hybrid DFT (HSE06) predicts that a Fe dopant on a Ge site (FeGe) in rutile GeO₂ (charge -1, spin 5/2, about D2h symmetry, nucleus: O with 2 Ge at 1.84 to 1.85 Å and 1 Fe at 1.96 Å, 1.96 Å from the atom with the most spin, mean of 4 alike) has a smallest-magnitude principal value of the ¹⁷O hyperfine tensor of -9.35 MHz, a ¹⁷O principal hyperfine coupling constant (middle by magnitude) of -12.2 MHz, a principal component of A(¹⁷O) with the largest absolute value of -18.4 MHz and a core-polarization contribution to the ¹⁷O isotropic hyperfine coupling constant of 2.77 MHz.

DFT (r2SCAN) predicts that a Zn atom (bonded to 4 O; 3.82 Å from the defect) at an O vacancy holding one H (charge +1; as H on metal; the missing O was bonded to 1 In, 1 Ga and 2 Zn; nearest metals Ga at 1.8 Å, Zn at 2.0 Å, In at 2.5 Å, Zn at 2.6 Å and Ga at 3.2 Å) in a-InGaZnO (In:Ga:Zn = 1:1:4) (remark: not checked against measurements; a learned potential made the glass; without the cell's charged background, about 0.2 eV higher per unit of positive charge; with the core hole its sign may differ) has an initial-state chemical shift of the Zn 1s binding energy from its mean in the defect-free film of 0.00 eV and a defect-induced initial-state shift in the Zn 1s binding energy of the same atom of -0.03 eV.